CdAs2 (No. 98), Ru incorporated on the Cd sublattice, 1 out of 8
functional: PBEsol
remark: doubtful
energy of substitution: 2.17 eV

InYO3 (No. 185), Tl incorporated on the In sublattice, 1 out of 6
functional: r²SCAN
lattice constant a: 6.319 Å
cell length c: 12.28 Å
average distance from the dopant site to its 5 nearest neighbors: 2.197 Å
change in cell volume per atom: 1.030 %

ordered LaAu2Ga1.5Al0.5 (No. 21), Ag incorporated on the Au sublattice (site 2 of 3), 1 out of 12
functional: TM
density of states within about 0.4 eV of the Fermi energy: 0.502 states/eV per atom

SeO2 (No. 26), Au incorporated on the Se sublattice (site 2 of 2), 1 out of 8
functional: HSE06+D3
theoretical max. energy gap near EF: 2.025 eV
theoretical E_gap (HOMO-LUMO): 2.025 eV
total magnetic moment per cell: 1 Bohr magnetons
highest spin moment of any atom: 0.349 Bohr magnetons